DFT results

According to DFT-LDA, perovskite CaTiO₃:Sr,Zr (1 Sr_Ca + 1 Zr_Ti per 8 f.u.) (one quasi-random cell, stress-free, space group P1, pseudocubic axes a ≤ b ≤ c) (remark: not checked against measurements; the perovskite cell's tilts and polarity may come from its cation order) has a mean bond angle at the anions that join octahedra of 153.2 degrees and a largest deviation of a cell angle from 90° of 1.1 degrees.